Q: What does r2SCAN on r2SCAN+rVV10 geometries give for a surface Zr atom (bonded to 6 O, and to O of the adsorbate; 1.1 Å below the adsorbate-free surface's top heavy atom) beside intact adsorbed N2O on bare monoclinic ZrO2(-111) (coverage 0.75 per nm²)?
A: The initial-state Bader charge of Zr (no core hole) is 2.65 e and the Bader charge of Zr with the core hole (hole charge included) is 2.68 e.

Q: What does r2SCAN (VASP) give for Zr substituting for B at the (111) coherent twin boundary in B1 P1 (space group F-43m) (twinned by rotation, not reflection, net charge +1)?
A: The Q<sub>Bader</sub>(Zr), site nearest the fault plane is 1.6 e, the distance from Zr on the site closest to the fault plane to its nearest P neighbor is 2.338 Å, the off-center displacement of Zr at the site closest to the fault plane is 0.91 Å, the shortest Zr–P bond length far from the fault is 2.336 Å and the off-center displacement of Zr far from the fault is 0.88 Å.

Q: What does r2SCAN give for Zr_Ta substitutional defect in amorphous Ta<sub>39</sub>Al<sub>14</sub>N<sub>47</sub> (arithmetic mean over sites) (remark: a learned potential made the glass)?
A: The QTAIM charge of Zr is 1.77 e, the Zr Bader volume is 12.9 Å3, the magnetic moment of Zr is 0 μB and the d<sub>min</sub>(Zr–X), X = any neighbouring atom is 2.18 Å.

Q: What does r2SCAN give for a Zr atom (bonded to 4 O at 1.92 to 2.10 Å, 1 Cl at 2.61 Å and 1 N at 2.87 Å; bonded to the added Cl; 2.8 Å into the monoclinic ZrO2(010) from the electrode's outer plane) at Cl on O's site (2.3 Å into the monoclinic ZrO2(010) from the electrode's outer plane) in a stack of monoclinic ZrO2(010) between TiN(001) electrodes (remark: one small model of the interface; the stack has a lower, rebuilt form; includes a wider rearrangement of the stack; the stack's own moments are left out)?
A: The ground-state atoms-in-molecules (AIM) charge on Zr is 2.55 e and the screening charge (electrons gained) on the core-hole atom in bands within roughly 1 eV of E<sub>F</sub> is 0.90.